| formula | symmetry | system | theory | result | measured |
|---|---|---|---|---|---|
| NbTa4Mo | P3m1 | - | r2SCAN meta-GGA | N(E) within ~0.2 eV of E_F 1.079 states/eV per atom; isotropically averaged Drude plasma energy 6.198 eV; ħω_p,ab 6.244 eV; c-axis Drude plasma frequency 6.104 eV; directionally averaged resistivity–mean free path product 6.860 10⁻¹⁶ Ω m²; (ρλ)_ab 6.567 10⁻¹⁶ Ω m² | - |
| Ge3C | R-3m, No. 166 | - | r2SCAN meta-GGA | N(E) within ~0.2 eV of E_F 0.051 states/eV per atom | - |
| Heusler Co2MnGa | Fm-3m | -1% biaxial strain in the (111) plane | WC | N(E) within ~0.2 eV of E_F 0.558 states/eV per atom; average electron speed at the Fermi level 1.906 10⁵ m/s; spin polarization near E_F 76.04 %; highest spin magnetic moment among all atomic sites 2.597 μ_B | unstrained Co2MnGa (L21, Fm-3m): ordered moment = 3 μB (for Mn) |
| LaAuAl5 | P4/mmm, No. 123 | - | HSE06 hybrid DFT | N(E) within ~0.2 eV of E_F 0.255 states/eV per atom | - |
| Hf2TaNbGe2 | P-4m2 | - | r2SCAN meta-GGA | N(E) within ~0.2 eV of E_F 0.335 states/eV per atom; isotropically averaged Drude plasma energy 4.122 eV; ħω_p,ab 4.619 eV; c-axis Drude plasma frequency 2.880 eV; directionally averaged resistivity–mean free path product 18.34 10⁻¹⁶ Ω m²; (ρλ)_ab 15.49 10⁻¹⁶ Ω m² | - |
| TiZrGeSe6 | R3 | - | rVV10 | N(E) within ~0.2 eV of E_F 0.561 states/eV per atom | - |
| Zr6PtSb2 | P-62m, No. 189 | - | MS-B86bl | N(E) within ~0.2 eV of E_F 0.660 states/eV per atom | - |
| Al5P4Sb | R3m | - | WC | N(E) within ~0.2 eV of E_F 0.045 states/eV per atom | - |